Compound  Space group  System  Theory  Frequency below which heat is carried in 100 nm grains (50%) [cm-1]  Frequency below which heat is carried in 100 nm grains (90%) [cm-1]
rhombohedral LaZnPO  R-3m  calculated at 600 K  r2SCAN  72  133
tetragonal zinc cobalt oxide (Zn₂CoO₄)  P4₁22  calculated at 300 K  r²SCAN+U  74  172
Bi2MgZrO6  R3  at 300 K  r2SCAN  49  200
rhombohedral Cd₅Te₄S  R3m  calculated at 300 K  r²SCAN+rVV10  31  84
defect chalcopyrite cobalt thiogallate  -  calculated at 300 K  r2SCAN  69  123
trigonal cesium palladium carbide (Cs₂PdC₂)  P-3m1  calculated at 300 K  r2SCAN  99  241
Yb2O2(CN2)  P-3m1  at 600 K  r2SCAN  83  177
K4Be3O5  C2/c  at 300 K  r2SCAN  289  466
tetragonal magnesium cadmium zinc telluride (MgCdZn₂Te₄)  I-42m  calculated at 300 K  r²SCAN+rVV10  38  91
LaY3Se6  P21/m  at 600 K  r²SCAN+rVV10  54  123
Y2GaSbO7  Imma  at 300 K  r2SCAN  81  327
hexagonal strontium gallium nitride (Sr₃GaN₃)  P6₃/m  calculated at 600 K  r2SCAN  66  143
monoclinic calcium vanadium fluoride (Ca₄VF₁₀)  C2/m  calculated at 300 K  r²SCAN+U  108  268
orthorhombic Cu₂SiSe₂S  Cmc2₁  calculated at 300 K  r2SCAN  41  90
tetragonal perovskite PbVO₃  -  calculated at 600 K  r²SCAN+U  60  354
colquiriite-type LiCaNiF₆  -  calculated at 300 K  r²SCAN+U  69  207
Ga2Al4O9  P-3c1  at 300 K  r2SCAN  122  334
cubic calcium titanium oxide (Ca₆TiO₈)  Fm-3m  calculated at 300 K  r2SCAN  106  267
FeTi2O2(PO4)2  P21/c  at 600 K  r²SCAN+U  85  687
tetragonal holmium oxychloride (HoOCl)  P4/nmm  calculated at 600 K  r2SCAN  115  461
trigonal yttrium scandium iridium oxide (YScIrO₆)  P-31c  calculated at 600 K  r2SCAN  67  195
Mg2HgSe3  Cc  at 300 K  r²SCAN+rVV10  51  105
orthorhombic lanthanum scandium telluride (LaScTe₃)  Pnma  calculated at 300 K  r²SCAN+rVV10  48  132
monoclinic Ge₂SiSe₄  P2₁/c  calculated at 300 K  r²SCAN+rVV10  26  66